When ordered Al₀.₅Ga₀.₅Sb (space group P4/mmm) is calculated with GGA-PBEsol, the ρ_calc is 6.120 g cm⁻³, the mean nearest-neighbor separation is 2.837 Å, the lattice parameter a is 4.033 Å, the c lattice constant is 5.675 Å and the average Sb-site bond length (6 nearest neighbors) is 2.847 Å. We ran GFN1-xTB (tight binding) on HfGeSi₄N₈ (space group I4̄) (ε_[001] = +1%, uniaxial) and found that its average electron effective mass is 1.16 mₑ. We ran r²SCAN on BaHgPb (space group C2/m) ((001)-plane biaxial strain: +3%) and found that its energy relative to the unstrained structure is 11.50 meV/atom and its mean biaxial stress (tension positive) is 1.836 GPa. We ran rigid-ion Morse (force field) on CoZnO2 (space group P1) and found that its Debye temperature ΘD from the average sound velocity is 377.9 K.